DFT results

[LAK on r2SCAN geometries] low-density non-crystalline InGaZnO₄ (mass density 4.75 g/cm³), nearest metal to an H on metal at an O vacancy holding one H (charge +1) (remark: such values missed their lab check, which had only other elements; a learned potential made the glass; some sites include a lasting rearrangement of the glass): size of the quadrupole coupling C_Q of ¹¹⁵In (mean over 7 sites where that is In) = 262 MHz, size of the quadrupole coupling C_Q of ¹¹⁵In (lowest of 7 sites where that is In) = 184 MHz, size of the quadrupole coupling C_Q of ¹¹⁵In (highest of 7 sites where that is In) = 394 MHz, scatter (1σ) of the size of the quadrupole coupling C_Q of ¹¹⁵In (over 7 sites where that is In) = 70 MHz